gas-phase reaction ZrCp(NMe2)3 → ZrCpH(NMe2)2 + MeN=CH2
functional: transition-state theory on CCSD(T)//PBE0-D3(BJ)
remark: not checked against measurements
log10 of the first-order rate coefficient at the high-pressure limit, in s⁻¹, at 200 °C: -7.8
log10 of the first-order rate coefficient at the high-pressure limit, in s⁻¹, at 300 °C: -4.2
log10 of the first-order rate coefficient at the high-pressure limit, in s⁻¹, at 400 °C: -1.7

NiSi (Pnma), Pd substitutional on Ni
functional: RPBE
remark: not checked against measurements
ΔEf relative to the most stable Pd site (Ni-rich limit set by E_f = 0 for a native defect): 0.26 eV
ΔEf relative to the most stable Pd site (Si-rich limit set by E_f = 0 for a native defect): 0.00 eV
defect formation energy relative to the lowest-energy Pd site, with chemical potentials halfway between their extremes: 0.00 eV

the reaction Al(N(CH3)2)(EtCp)* → Al(N(CH3)2)* + (EtCp)* on Al-terminated RuAl(100)
functional: r²SCAN+rVV10//rev-vdW-DF2
remark: the same calculation in rev-vdW-DF2 missed its lab check
barrier height from the adsorbed reactant to the transition state: 0.74 eV

Al₂Au (Fm3̄m), Cl in an interstitial position
functional: LAK + defect scattering theory
remark: not checked against measurements; a host atom left its site as it relaxed; spin-orbit coupling would change it
dρ_0/dc (c → 0): 15.0 μΩ cm per at.%

quartz (SiO₂) (P3₂21), P substitutional on O, charge +1, spin 1, about C1 symmetry, nucleus: O with 2 Si at 1.61 to 1.62 Å, 3.25 Å from the atom with the most spin
functional: PBEsol on HSE06 geometries
remark: the ground state is unsure
isotropic ¹⁷O HFCC: -5.32 MHz
¹⁷O anisotropic HFCC A_aniso (A∥ = A_iso + 2A_aniso): -1.61 MHz
quadrupolar coupling constant χ of oxygen-17: -5.04 MHz
integrated spin magnetization in the atom's Voronoi volume: 0.029 electrons

AlN (P63mc), wurtzite structure, in tension along [2-1-10], other stresses relaxed
functional: RPBE
remark: the same calculation in r2SCAN missed its lab check
theoretical tensile strength, taken at the first true-stress peak: 34.5 GPa

entrance-channel complex of the gas-phase MoO₂Br₂ + B(OH)(OSiH₃)₂ → MoO(OB(OSiH₃)₂)(OH)Br₂ reaction, singlet; second reactant: a molecular model of boron's hydroxyl; surface modeled: silica
functional: ωB97X-D3(BJ)
H-O internuclear distance for the bond broken in going from reactants to products: 0.97 Å
H-O Mayer bond order (bond broken by the reaction): 0.88
r_Mo–O (bond formed during the reaction): 2.58 Å
Mayer bond order (MBO) of the Mo–O bond created during the reaction: 0.18
r_H–O (bond formed during the reaction): 2.41 Å
Mayer bond order (MBO) of the H–O bond created during the reaction: 0.00

amorphous phase of In-Ga-Zn-O with 2:1:3 cation stoichiometry, O atom (neighbours Zn at 1.99 Å (which has 4 O), In at 2.18 Å (5 O), In at 2.20 Å (4 O), In at 2.21 Å (6 O); 3.35 Å from the defect) at an O vacancy holding one H (charge 0; as H on metal; the missing O was bonded to 2 In and 2 Zn; nearest metals Zn at 1.9 Å, In at 2.0 Å, Zn at 2.0 Å, In at 2.5 Å and In at 3.5 Å)
functional: r²SCAN
remark: not checked against measurements; a learned potential made the glass; it may ionize in a larger cell; this form is never the stable one in HSE06
¹⁷O isotropic hyperfine coupling constant: -132 MHz
¹⁷O HFC tensor principal value of least magnitude: -121 MHz
¹⁷O hyperfine tensor eigenvalue of second-largest magnitude: -121 MHz
¹⁷O hyperfine principal value (largest in magnitude): -154 MHz

tetragonal (P42/nmc) phase of Hf₀.₅Zr₀.₅O₂ doped with Mg on 3.12% of cation sites, with 1.56% of the O sites vacant for charge compensation, -3% biaxial strain relative to the polar phase's (001) plane, lowest-energy orientation for this phase, one Zr₁₆Hf₁₅MgO₆₃ SQS cell
functional: r²SCAN
remark: not checked against measurements
orientationally averaged ε∞: 4.84

otherwise adsorbate-free GaN(101̄0) surface, reaction C2H5* + H* → C2H6(g) (recombinative desorption) at two bonded surface atoms (Ga-C2H5 and N-H), slab model with a 1.32 nm² lateral cell
functional: rev-vdW-DF2//r²SCAN+rVV10
remark: not checked against measurements
E_rxn to fully separated products: 1.57 eV
ΔEr to the adsorbed product state, prior to desorption: 1.26 eV
product desorption energy: 0.31 eV

Nb2N (P-31m), Ni migration by the interstitial mechanism
functional: HSE06 on r²SCAN geometries
remark: not checked against measurements; a hybrid on so coarse a k-mesh is unreliable in a metal
activation energy for migration within the (001) plane: 1.53 eV

vapor-phase conversion of RuCl₂(CO)₃ and BH₃ into RuHCl(CO)₃ and BH₂Cl by exchange of ligands
functional: PBE0-D3(BJ)//ωB97X-D3(BJ)
remark: not checked against measurements
relative enthalpy ΔH of the singlet TS in step 2 of 2 at 298 K (separated reactants as zero): -101.8 kJ mol⁻¹

a-InGaZnO₄ model prepared by cooling at 270 K/ps, O atom (bonded to 2 In, 1 Ga and 1 Zn at 1.94 to 2.36 Å), pristine structure from quench run 5
functional: LAK on r²SCAN geometries
remark: such values missed their lab check; a learned potential made the glass
¹⁷O quadrupole coupling C_Q (eQV_zz/h): 1.53 MHz

polar orthorhombic (Pca21) Hf0.5Zr0.5O2 with Y on 12.5% of the cation sites and compensating vacancies on 3.12% of the O sites, (111) film at 0% biaxial strain, one quasi-random Hf14Zr14Y4O62 cell, single domain, axis 1 the long one and 3 along the polarization as counted from fluorite
functional: r²SCAN+rVV10
remark: not checked against measurements
effective piezoelectric coefficient d33,f of a clamped film along the film normal: 0.24 pm/V

amorphous Ga2O3, Ga atom (bonded to 4 O and 1 H; to 5 O without the defect; 1.81 Å from the defect) at an O vacancy holding two H (charge 0; as two H on metals; the missing O was bonded to 3 Ga; nearest metals Ga at 1.8 Å, Ga at 1.8 Å, Ga at 2.5 Å, Ga at 3.1 Å and Ga at 3.5 Å)
functional: HSE06 on r²SCAN geometries
remark: such values missed their lab check; a learned potential made the glass
quadrupole interaction constant C_Q of the ⁷¹Ga nucleus: -16.5 MHz

bare Mo(110), reaction MoCl5 → MoCl4* + Cl* at a full inhibitor layer of trimethoxy(phenyl)silane (bound by SiPh(OMe)3 → SiC9H13O3* + ½ H2; 1.3 per nm²), 1.54 nm² cell, gas at 10 Pa
functional: transition-state theory on optB88-vdW//r²SCAN+rVV10
remark: not checked against measurements; an upper limit; with estimated vibrations
log10 of the fraction of impinging molecules that react at 400 °C: 0.0